Task: estimate the LAK result for Pb2SnTi3O9 (Cmmm) (remark: doubtful: it includes the strain energy of another functional's geometry).
Answer: E_form -2.57 eV atom⁻¹

Task: estimate the r2SCAN-L result for tetragonal Ta₅Cr₄ (I4/mmm, no. 139) (-3% biaxial strain in the (110) plane).
Answer: electronic density of states near the Fermi level (within about 0.2 eV) 0.791 states/eV per atom

Task: estimate the BEEF-vdW result for MnPd3Ni4 (Immm) (on the lattice of MnPd3Cu4).
Answer: total magnetic moment per atom 0.96 μ_B/atom

Task: estimate the r2SCAN+SOC result for cubic LaLi₅ (F-43m, no. 216).
Answer: E_form 0.07 eV atom⁻¹